Computed values

MACE-MPA-0 (machine-learned potential) run on BaSrO20 in P422 (remark: doubtful: it includes the strain energy of another functional's geometry) finished: alloy formation enthalpy from the P4/mcc parent compounds BaO10 and SrO10 = 2.087 meV atom⁻¹
SevenNet-l3i5 (machine-learned potential) run on C3Si2 in R3m, neutral Va_C (site 3 of 6), 40-atom cell, Si-rich finished: ΔEf = 0.02 eV
DFT-PBEsol run on MnCoPdNi(1 1 0) surface in Pmm2, 6.4 Å film finished: work function φ = 4.86 eV
DFT-r2SCAN run on TiTaSi4 in C2, Mo_Ti, 1 in 5 finished: N(E) within ~0.4 eV of EF = 0.382 states/eV per atom
optB88-vdW run on WMoSe4 in Pmma finished: hole eff. mass (directional harmonic avg.) = 0.905 m_0
DFT-r2SCAN run on TaNb4N5 in Amm2 finished: N(E) within ~0.4 eV of EF = 0.091 states/eV per atom
DFT-r2SCAN run on W3GeSi5 in Fmm2 finished: N(E) within ~0.4 eV of EF = 0.115 states/eV per atom
DFT (LDA) run on Sb4S3Te3 in P-1, neutral S_i, 30-atom cell, from the pure elements (remark: doubtful: it includes the strain energy of another functional's geometry) finished: ΔEf = 1.57 eV